Simulation summary

crystal	symmetry	method	remark	energy of formation [eV per atom]
ZrAu5Ag2	I4/mmm	WC	doubtful: it includes the strain energy of another functional's geometry	-0.26
Ta4VMn5	P4/mmm	PET-OMat-S (machine-learned potential)	-	-0.27
Pb3Sb2O8	C2/m	DFT-LDA	doubtful: it includes the strain energy of another functional's geometry	-1.43
Ti4SnSe10	P-3m1	PET-OMAD-S (machine-learned potential)	doubtful: it includes the strain energy of another functional's geometry	-0.95
Co5NiGe4	Pm	DFT (PBEsol)	-	-0.19
Ba3As2S8	P-3m1	HSE06 hybrid DFT	doubtful: it includes the strain energy of another functional's geometry	-1.21
B3AlNAs3	P3m1	RPA@r²SCAN	-	0.24
CoCu3Al	I4mm	DFT (PBEsol)	-	0.01
LuCuP2	P4/nmm	HSE06 hybrid DFT	-	-0.93
Ti6C	P-31m	DFT-LDA	-	-0.24
RbAg2AuSe2	C2/m	PET-OMat-S (machine-learned potential)	-	-0.48
Y2Pt3PdZn2	P3m1	PET-OMAD-S (machine-learned potential)	-	-0.91
Re4Fe2CoNi3	P4mm	DFT-LDA	doubtful: it includes the strain energy of another functional's geometry	0.19
Pd3ZrSSe4	P3m1	HSE06 hybrid DFT	doubtful: it includes the strain energy of another functional's geometry	-0.55
Sn6SSe4Te	P3m1	DFT-LDA	doubtful: it includes the strain energy of another functional's geometry	-0.45
Nb2Cu3Ir	P63/mmc	DFT-LDA	doubtful: it includes the strain energy of another functional's geometry	-0.07